We ran r2SCAN+rVV10 on P21/c Hf0.5Zr0.5O2 with 6.25% of the cations replaced by C (cell and ions relaxed to zero stress, single Hf15Zr15C2O64 SQS cell) and found that its effective coordination number of C is 3.0, its mean bond length of C is 1.284 Å, its effective coordination number of Hf is 6.7, its mean bond length of Hf is 2.127 Å, its effective coordination number of Zr is 6.6 and its mean bond length of Zr is 2.135 Å. We ran r2SCAN+rVV10 on a rocksalt (RS) AlN supercell with substitutional doping of 4.17 Ti per 100 cations and 4.17 C per 100 anions (cell and ions relaxed to zero stress, single Al46Ti2C2N46 SQS cell) and found that its effective coordination number of C is 5.9 and its mean bond length of C is 2.020 Å.